V_Ge near the fully strained Si0.5Ge0.5/Si(001) heterointerface (4.9 Å into Si0.5Ge0.5 from interface no. 1, site having 2 Ge and 2 Si atoms as bonding partners) was studied in HSE06 hybrid DFT (remark: one site in one model; this method missed its lab check; includes rebonding), where its ε_vert(-2→-1) − E_VBM(Si0.5Ge0.5) equals 0.26 eV, its E_rel (q: -2 → -1, after the vertical transition) equals 0.27 eV and its 1D configuration coordinate offset ΔQ, charge states -1/-2 equals 8.1 amu^½ Å.